{"compound": "the reaction Ru(cymene)(tmm)* → Ru(cyclo[C(C(CH3)2)CHCHC(CH3)CHCH])(tmm)* + H* on Ru(0001) precovered with 7.5 O per nm²", "system": "1.59 nm² cell, cymene: p-cymene, tmm: trimethylenemethane", "method": "harmonic transition-state theory on r²SCAN+rVV10//rev-vdW-DF2", "remark": "the same calculation in rev-vdW-DF2 missed its lab check on clean surfaces' barriers; the barrier may be too high, as the path starts above the reactants' lowest state; any barrier to entering the layer is left out; may be too fast, as any rise to the separated fragments isn't counted", "log10 of the reaction probability per collision from the gas (300 °C, if the layer doesn't block it)": 0.0}